DFT results

Calculations on the removal of one surface atom as SiF4(g) on initially clean Si(111)-(2×2) adatom–rest-atom surface after adsorption of 10.4 F atoms per nm² (in-plane supercell area: 1.53 nm2) with r2SCAN+rVV10 (remark: not checked against measurements; a rebuilt layer, which a real surface needn't reach; an upper bound) yield a ΔE$_{removal}$ at the most favorable site found, with any ligands drawn from the surface of 1.93 eV.